## BaUTiO6 [P21/c]
r2SCAN results
shear modulus: 32.2 GPa
Young's modulus: 84.8 GPa
Poisson ratio: 0.32
density: 6.19 g/cm³
hydrostatic bulk modulus: 68.6 GPa
universal anisotropy index: 0.88

## SnHgCu2Te2S2 [C2], 119Sn nuclear gamma resonance (NGR) spectrum
r²SCAN+rVV10 results
isomer shift against CaSnO3 or SnO2 (Sn): 1.93 mm/s
quadrupole splitting (Sn): 0.31 mm/s
field gradient Vzz (Sn): -3.67 ×10²¹ V/m²
field gradient's asymmetry (Sn): 0.14

## KNaHfS3 [C2/m]
r2SCAN results
electrons per atom (filled shells, K 3p): 6.0
band centre from the valence band top (filled shells, K 3p): -12.86 eV
electrons per atom (filled shells, Hf 5d): 2.5
electrons per atom (filled shells, S 3p): 4.9
band centre from the valence band top (filled shells, S 3p): -1.71 eV

## C<sub>17</sub>H<sub>12</sub>ClNO [P-1]
r²SCAN+rVV10 results
volume: 10 Å³ per atom

## Ti8NiBi2 [C2/m]
r2SCAN results
net magnetic moment: 0.0 μB per atom

## CeF8K3 [Pm-3m, #221]
r2SCAN results
field gradient's asymmetry (F): 0.00

## CaRhP<sub>2</sub>O<sub>7</sub> [Imma]
r2SCAN results
mean Bader basin volume (Ca): 12.2 Å³
mean Bader basin volume (Rh): 14.9 Å³
mean Bader basin volume (P): 2.8 Å³
mean Bader basin volume (O): 14.5 Å³

## KNpTeSe [R3m]
r²SCAN+rVV10 results
site moments (Np): 3.77 μB
site moments (Te): -0.05 μB
site moments (Se): -0.04 μB

## RbHgIrF6 [P312]
r²SCAN shifted to the HSE06 gap results
refractive index at 589 nm (across c): 2.19
refractive index at 589 nm (along c): 1.55

## Zr<sub>4</sub>InC<sub>2</sub>As [P-6m2]
r2SCAN results
mean interband ε2 from 800 to 2500 nm: 19

## Pd<sub>4</sub>Cu<sub>3</sub>Ge [I4/mmm]
r2SCAN results
formation energy: -0.3 eV per atom

## CaNi [Pnma]
r2SCAN results
states at the Fermi level per eV per atom of its element (Ca 3d): 0.18
states at the Fermi level per eV per atom of its element (Ni 3d): 0.35